Computed values

r²SCAN+rVV10 predicts that the reaction O-HfCl3* + glycol → O-HfCl2(OCH2CH2OH)* + HCl (co-reactant's ligand exchange; following O-H* + HfCl4 → O-HfCl3* + HCl; the grafted Hf is bonded to one O and one OH of the surface) on α-cristobalite SiO₂(101) with 4.9 single Si-OH groups per nm² (slab model with a 1.63 nm² lateral cell) has a zero-point correction to the activation barrier (from the adsorbed state) of -0.14 eV, a zero-point correction to the transition-state energy (relative to the separated reactants) of -0.07 eV, a zero-point correction to the adsorption energy before reaction of 0.07 eV and a zero-point correction to the reaction energy (from the separated reactants to the separated products) of -0.10 eV.
r²SCAN+rVV10 gives the ligand transfer F* + SiCl(CH3)3 → Cl* + SiF(CH3)3, which hands Cl to a top La atom (originally bonded to 9 F) on LaF3(0001) (1.33 nm² cell) a zero-point correction to the activation barrier (from the adsorbed state) of 0.02 eV, a zero-point correction to the transition-state energy (relative to the separated reactants) of 0.06 eV, a zero-point correction to the adsorption energy before reaction of 0.04 eV and a zero-point correction to the reaction energy (from the separated reactants to the separated products) of 0.01 eV.
r²SCAN+rVV10 gives the etch step CCl4(g) → CCl3 (on 3 Cu) + Cl (on 3 Cu), where the CCl3 is held only through its Cl, with no bond from its C to the surface (CCl4 breaking its C-Cl bond) on clean Cu(111) surface (periodic surface cell, 0.88 nm² in area) a zero-point correction to the activation barrier (from the adsorbed state) of -0.02 eV, a zero-point correction to the transition-state energy (relative to the separated reactants) of -0.03 eV and a zero-point correction to the adsorption energy before reaction of 0 eV.
r²SCAN+rVV10 gives the etch step (*Si)2(*SiF)CF + HF(g) → (*Si)(*SiF)CHF + *SiF (HF breaking the C-Si back bond; C in place of the reacting Si atom) on (100) silicon with a 2×1 dimer reconstruction and every dimer atom singly F-terminated (simulation box with 1.18 nm² in-plane area) a zero-point correction to the activation barrier (from the adsorbed state) of -0.12 eV, a zero-point correction to the transition-state energy (relative to the separated reactants) of -0.05 eV, a zero-point correction to the adsorption energy before reaction of 0.06 eV and a zero-point correction to the reaction energy (from the separated reactants to the product) of 0.14 eV.
r²SCAN+rVV10 gives the reaction CH3Cl(g) → CH3* + Cl* (dissociative adsorption) at two neighbouring top atoms (bare Si and bare Si) on otherwise H-covered 4H-SiC(0001) (0.98 nm² cell) a zero-point correction to the activation barrier (from the adsorbed state) of -0.06 eV.
r²SCAN+rVV10 gives the etch step CH3Cl(g) → CH3 (on 1 O) + Cl (on 1 W) (CH3Cl breaking its C-Cl bond) on m-WO₃(001), clean surface (periodic surface cell, 1.08 nm² in area) a zero-point correction to the activation barrier (from the adsorbed state) of -0.01 eV, a zero-point correction to the transition-state energy (relative to the separated reactants) of 0.05 eV, a zero-point correction to the adsorption energy before reaction of 0.05 eV and a zero-point correction to the reaction energy (from the separated reactants to the product) of 0.07 eV.
r²SCAN+rVV10 predicts that the reaction N-SiH3* + NH2 → N-SiH2* + NH3 (hydrogen abstraction by a radical; following N-H* + SiH3(NiPr2) → N-SiH3* + HNiPr2; the grafted Si is bonded to one NH of the surface) on (0001) face of β-Si₃N₄ bearing 6.0 NH₂ and 6.0 NH per 100 Å² (simulation box cross-sectional area: 1.50 nm2) has a zero-point correction to the activation barrier (from the adsorbed state) of 0.00 eV, a zero-point correction to the transition-state energy (relative to the separated reactants) of 0.05 eV and a zero-point correction to the reaction energy (from the separated reactants to the separated products) of 0.15 eV.
r²SCAN+rVV10 predicts that the reaction O-H* + O-Sn(NMe2)3* → (O)2Sn(NMe2)2* + HNMe2 (later ligand exchange; following O-H* + Sn(NMe2)4 → O-Sn(NMe2)3* + HNMe2; the grafted Sn is bonded to one O of the surface) on hydroxylated bixbyite In₂O₃(111) surface with a bridging OH density of 3.4 nm⁻² (slab model with a 1.78 nm² lateral cell) (remark: the saddle covers only a later part of the step) has a zero-point correction to the activation barrier of 0.04 eV.